Calculated properties

HfZr4C2N3 in Cm; DFT (r2SCAN); DOS near E_F (about ±0.4 eV) 0.246 states/eV per atom
BiSbTe3, neutral V(Te) (next to 2 Bi and 1 Sb) in a sheet, 20-atom simulation cell; hybrid DFT (HSE06); theoretical widest gap in the density of states around E_F 0.533 eV; theoretical energy gap between occupied and unoccupied states 0.533 eV
Ca3PI3 in Pm-3m, neutral I(P), 28-atom cell, chemical potentials of the pure elements; DFT (LDA); defect formation enthalpy ΔH_f -0.44 eV
WTiTe4 in P-6m2, Sb substituting for Te (next to 3 W), 1 in 16; MACE-MPA-0 (machine-learned potential) (remark: doubtful: it includes the strain energy of another functional's geometry); ΔE_sub 1.03 eV
chalcopyrite ZnGeP2(110) slab in I-42d, t_film = 7.7 Å; DFT-PBE (remark: doubtful: it includes the strain energy of another functional's geometry); E_surf 0.72 J/m²
TaWMo2Si8(010) slab in Cmm2, t_film = 3.9 Å; revPBE (remark: doubtful: it includes the strain energy of another functional's geometry); E_surf 2.26 J/m²
SnHgSeTe in Pm, As(Se) (next to 1 Hg and 5 Sn), -1.6% equibiaxial strain parallel to (100), a {100} plane of the underlying tetragonal lattice, As doping level 25%; r2SCAN+rVV10; DOS near E_F (about ±0.4 eV) 0.342 states/eV per atom
MgSn3O4 in Pmm2, sheet, number of layers: 1; hybrid DFT (HSE06); theoretical smallest valence-to-conduction band gap at the same k-point 3.586 eV